DFT results

Task: estimate the r2SCAN result for an O atom (neighbours Ga at 1.88 Å (which has 4 O), Zn at 1.98 Å (4 O), In at 2.11 Å (5 O)) in InGaZnO4 (amorphous, quench rate = 270 K/ps) (non-defective cell, melt-quench realization 7) (remark: not checked against measurements; a learned potential made the glass).
Answer: initial-state oxygen 1s core-electron binding energy minus its mean value in the film without defects 0.00 eV

Q: What does HSE06 + one-dimensional multiphonon theory give for W on the Sn site in cassiterite (tin dioxide) (M_tot = 0 μ_B at q = +2, M_tot = 1 μ_B at q = +1) (remark: such values missed their lab check badly, and real capture can be far faster)?
A: The direct multiphonon electron capture cross-section at room temperature, charge state +2 is 1.2e-13 cm², the direct multiphonon electron capture cross-section at 150 K, charge state +2 is 2.6e-13 cm², the direct multiphonon electron capture cross-section at 450 K, charge state +2 is 6.7e-14 cm², the electron trapping coefficient at room temperature via direct multiphonon emission, trap charge state +2 prior to capture is 2.8e-06 cm³/s and the Eσ for electron capture near 300 K, initial charge state q = +2 is -0.03 eV.